First-principles data

Compound	Case	Functional	Remark	¹⁷O quadrupolar coupling constant C_Q [MHz]	EFG tensor asymmetry
amorphous InGaZnO4	O atom (bonded to 1 In, 1 Ga and 1 Zn; 2.70 Å from the defect) at interstitial H (charge -1; as H on metal; nearest metals Zn at 1.6 Å, In at 1.9 Å, Zn at 2.6 Å, Ga at 3.0 Å and In at 3.3 Å)	r2SCAN	such values missed their lab check; a learned potential made the glass; usually not the lowest form at this charge	4.03	0.30